compound & symmetry & case & method & remark & result \\
\hline
PtZrP$_{2}$Br$_{2}$ & No. 6 & - & SevenNet-l3i5+D3(BJ) (machine-learned potential) & doubtful: it relaxed to a cell whose proportions differ from the given one's by over 8% & lowest q = 0 optical phonon frequency ν$_{opt}$ (minus sign if imaginary) 35.34 1/cm \\
ordered CdS$_{0.75}$Te$_{0.25}$ & No. 156 & biaxially strained by -3.6% in the (0001) plane, cell otherwise fixed & PET-MAD-S 1.6 (machine-learned potential) & - & lowest q = 0 optical phonon frequency ν$_{opt}$ (minus sign if imaginary) 20.11 1/cm \\
Pt2Ru2GeSi3 & Pm & - & PET-OMat-S (machine-learned potential) & - & lowest q = 0 optical phonon frequency ν$_{opt}$ (minus sign if imaginary) 77.10 1/cm \\
hcp ruthenium & - & - & GGA-PBEsol & - & lowest q = 0 optical phonon frequency ν$_{opt}$ (minus sign if imaginary) 202.6 1/cm \\
ZnPbSe$_{2}$ & No. 156 & - & GGA-PBE & - & lowest q = 0 optical phonon frequency ν$_{opt}$ (minus sign if imaginary) 25.02 1/cm \\
cubic perovskite potassium nickel trifluoride & No. 221 & +0.75% equibiaxial strain in (001) & MACE-MPA-0 (machine-learned potential) & not the ground state & lowest q = 0 optical phonon frequency ν$_{opt}$ (minus sign if imaginary) 127.1 1/cm \\
Ga7AlP3As5 & Cm & - & GFN1-xTB (tight binding) & - & lowest q = 0 optical phonon frequency ν$_{opt}$ (minus sign if imaginary) 51.35 1/cm \\
CuAu-I ordered InGaAs2 & P-4m2 & - & PET-MAD-S 1.6 (machine-learned potential) & - & lowest q = 0 optical phonon frequency ν$_{opt}$ (minus sign if imaginary) 66.45 1/cm \\
rhombohedral LaAlO3 & R-3c & - & r²SCAN & - & lowest q = 0 optical phonon frequency ν$_{opt}$ (minus sign if imaginary) 32.11 1/cm \\
CuCoFe & No. 156 & - & MACE-MPA-0 (machine-learned potential) & - & lowest q = 0 optical phonon frequency ν$_{opt}$ (minus sign if imaginary) 95.15 1/cm \\
Al$_{3}$PAs$_{2}$ & No. 119 & - & GGA-PBE & - & lowest q = 0 optical phonon frequency ν$_{opt}$ (minus sign if imaginary) 92.50 1/cm; mean clamped-ion dielectric constant 9.037; n$_{avg}$ (long-wavelength limit, mean over directions) 3.006 \\
ordered Mg$_{0.5}$Zn$_{0.5}$Se & No. 166 & - & PET-OMat-S (machine-learned potential) & - & lowest q = 0 optical phonon frequency ν$_{opt}$ (minus sign if imaginary) 37.08 1/cm \\